Calculated properties

When the ligand transfer F* + AlCl(CH3)2 → CH3* + AlFCl(CH3), which hands CH3 to a top In atom (originally bonded to 3 O and 3 F; already with 2 CH3 in place of as many F; already 2.7 Å from its original site) on fluorinated bixbyite In2O3(111), with 3.4 F per nm² (1.78 nm² cell) is calculated with RPBE//r2SCAN+rVV10 (remark: r2SCAN+rVV10 missed its lab check on barriers; other bonds change too; the barrier may be largely the molecule's release from another site), the transition-state energy relative to the adsorbed products is 1.22 eV.
We ran LC-ωPBE on an undercoordinated Ge atom (three bonds to Si, one dangling bond) near the boundary between SiO₂ and the (001) surface of relaxed Si₀.₇₅Ge₀.₂₅ (0.5 Å into the Si0.75Ge0.25 from interface 2, total charge 0, reaction: Ge• + HF → Ge-F + H) (remark: one path at one site in one model; the released atom ends up bonded, not free; the products have a lower arrangement; not checked against measurements) and found that its energy of the transition state relative to the final state is 1.56 eV and its ΔE_rxn is -0.11 eV.
When the etch step (*Si)3Si(OH) + H2O(g) + H2O(g) → (*Si)2Si(OH)2 + *SiH + H2O(g) (H2O breaking the Si-Si back bond, with a second H2O as the proton's relay) on fully OH-capped Si(111) (1:1 ratio of OH to top-layer Si) (1.15 nm² surface cell) is calculated with HSE06-D3(BJ)//r2SCAN+rVV10 with a ωB97M-V cluster correction (remark: r2SCAN+rVV10 missed its lab check on barriers; a barrierless path may exist; a higher saddle may lie on the way; the saddle covers only a later part of the step; the saddle covers only part of the step), the backward activation energy E_a,b (adsorbed products as reference) is 2.16 eV.
When the etch step (*Ge)2(*GeCl)GeCl + H2O(g) + H2O(g) → (*Ge)2(*GeCl)Ge(OH) + HCl(g) + H2O(g) (H2O replacing Cl, with a second H2O as the proton's relay) on (2×1)-reconstructed Ge(100) surface with each dimer atom capped by a single Cl (1.28 nm² surface cell) is calculated with RPBE//r2SCAN+rVV10 (remark: r2SCAN+rVV10 missed its lab check on barriers; a higher saddle may lie on the way; a lower path may exist; the saddle may be that of another motion), the backward activation energy E_a,b (adsorbed products as reference) is 0.52 eV.
When the etch step (*GeH)(*Si)2SiH + Cl2(g) → (*Si)2SiHCl + *GeHCl (Cl2 breaking the Si-Ge dimer bond) on hydrogen-passivated Si₀.₅Ge₀.₅(100)-2×1 surface with a single H bonded to every dimer atom (reactant geometry at Si: r(Si–H) = 1.49, r(Si–Si) = 2.35 and 2.36, r(Si–Ge) = 2.46 Å, scissile bond 2.46 Å, A_cell = 1.22 nm²) is calculated with RPBE//r2SCAN+rVV10 (remark: r2SCAN+rVV10 missed its lab check on barriers; a lower path may exist; for an etchant aimed at that atom, though a free one may go elsewhere; one random arrangement of the alloy; the molecule's second half may instead land elsewhere or escape), the backward activation energy E_a,b is 2.84 eV.
We ran HSE06-D3(BJ)//r2SCAN+rVV10 on the ligand transfer Cl* + Zn(CH3)2 → CH3* + ZnCl(CH3), which hands CH3 to a top Hf atom (originally bonded to 4 O and 3 Cl) on chlorinated m-HfO₂(1̄11) with 9.2 Cl/nm² (1.31 nm² surface cell) (remark: r2SCAN+rVV10 missed its lab check on barriers; a far lower form of the product probably exists; includes the strain of a crowded layer) and found that its transition-state energy relative to the adsorbed products is 0.05 eV.